First-principles data

When substitutional Zr in Mo (space group Im-3m, No. 229) is calculated with r²SCAN, the relaxation volume (216-site supercell) is 4.9 Å³, the distance from the defect atom to the nearest Mo atom is 2.78 Å and the Bader charge of the Zr defect atom is 1.20 e.
When gaseous TiO(OH)2⁺ (doublet, cation of: dihydroxooxotitanium) is calculated with ωB97X-D3(BJ), the zero-point energy is 0.774 eV, the lowest harmonic wavenumber is 120 cm-1 and the highest harmonic wavenumber is 3847 cm-1.
We ran r²SCAN on Ni1 Si1 (space group Pnma, No. 62) (MnP-type phase, cell edges b < a < c, stretched along [010] with zero transverse and shear stresses) and found that its volume change (at 12.5% tensile strain) is 0.5 %, its volume change (at 15% tensile strain) is -0.3 %, its volume change (at 15.8% tensile strain) is -0.4 %, its volume change (at 16.6% tensile strain) is -0.7 %, its volume change (at 17.5% tensile strain) is -1.1 % and its volume change (at 18.1% tensile strain) is -1.4 %.
We ran transition-state theory on r2SCAN+rVV10 on the etch step SF6(g) → 5 F (each on 3 Nb) + SF (on 3 Nb) (SF6 breaking its S-F bond) on uncovered Nb(110) surface (1.23 nm² supercell) (remark: not checked against measurements) and found that its log10 of the rate of crossing the barrier in s⁻¹ (from the gas at 1 Torr, per free site, 600 °C) is 4.3.
When vacancy-mediated Pt diffusion in Hf1 N1 (space group Fm-3m, No. 225) (at a Hf lattice site with a paired Hf vacancy, rich limits bounded by the pure elements or by spontaneously forming vacancies, no competing compounds included) is calculated with RPBE on r2SCAN geometries (remark: the same calculation in r2SCAN missed its lab check; diffusion in real samples may be far faster), the activation energy of diffusion with equilibrium vacancies (Hf-rich) is 3.44 eV and the activation energy of diffusion with equilibrium vacancies (N-rich) is 2.67 eV.
We ran ωB97X-D3(BJ) on gaseous MoCp(CO)3⁻ (singlet, anion of: tricarbonyl(cyclopentadienyl)molybdenum) and found that its zero-point energy is 2.978 eV.
When the Rh_6 cluster on α-cristobalite SiO<sub>2</sub>(101) (2.4 OSiMe3/nm², 2.4 OH/nm²) (minimum-energy configuration found, non-reacted with the surface) is calculated with r2SCAN+rVV10 (remark: this method missed its lab check; an atom lies within the surface; may include a change of the surface itself; includes the cost of raising sunken adatoms to the surface; rests on an intact structure that is metastable against reacting with the surface), the binding energy per atom against isolated adatoms (positive if bound) is 1.50 eV and the energy to detach one atom as an isolated adatom is 2.34 eV.
When O in-diffusion at Al/Rh-terminated RhAl(110) (θ_O = 5.3 nm⁻² (4 atoms/cell), least-bound atom, IS: lowest subsurface minimum at depth ≤ 2.15 Å, FS: lowest minimum at depth 2.15–4.3 Å, rest of the adlayer still adsorbed) is calculated with BEEF-vdW on rescaled rev-vdW-DF2 geometries (remark: not checked against measurements), the overall barrier (without zero-point energy) is 1.49 eV.
When an O atom (bonded to 1 In, 1 Ga and 2 Zn; 3.80 Å from the defect) at interstitial H (charge -1; as a hydroxyl; nearest metals Zn at 2.5 Å, Zn at 2.5 Å, Zn at 2.5 Å, Ga at 3.2 Å and Ga at 3.2 Å) in amorphous indium gallium zinc oxide with an atomic ratio of In:Ga:Zn = 1:2:1 is calculated with LAK on r2SCAN geometries (remark: such values missed their lab check; a learned potential made the glass; metals trap two of the electrons, and in HSE06 such forms are almost never as stable as charge +1; includes a lasting rearrangement of the glass), the quadrupole coupling C_Q of ¹⁷O is -2.77 MHz.
We ran HSE06+rVV10 on r2SCAN+rVV10 geometries on Li adatom on a free-standing 1T-TiS<sub>2</sub> monolayer with a nearest-neighbour S divacancy across the layer, one vacancy in the top and one in the bottom face (remark: not checked against measurements; the empty opening is metastable; assumes that the spin changes freely) and found that its barrier to pass through the sheet from where it lands is 1.51 eV.
We ran rev-vdW-DF2 with HSE06 band edges on Ge on Al's site in CuAu-ordered GaAlAs2 (space group P-4m2) (an ordered alloy, with the pure elements as reservoirs) (remark: not checked against measurements) and found that its formation energy with Fermi level in mid gap is 1.32 eV and its most stable charge with Fermi level in mid gap is 1 e.
We ran ωB97M-V//ωB97X-D3(BJ) on Sn⁺ formation with allyl radical loss by electron impact in the gas phase (e + Sn(C3H5) → Sn⁺ + C3H5 + 2e) (remark: not checked against measurements) and found that its thermochemical threshold energy at 0 K is 9.04 eV.